Simulation summary

Crystal & Symmetry & Case & Method & Configuration coordinate displacement ΔQ for the +3/+2 transition [amu^½ Å] & Maximum atomic displacement between charge states +3 and +2 [Å] \\
\hline
monoclinic HfO2 & P21/c & interstitial Cu, net spin 0 μB at charge +3 and 1 μB at charge +2 & HSE06 hybrid DFT & 1.95 & 0.10 \\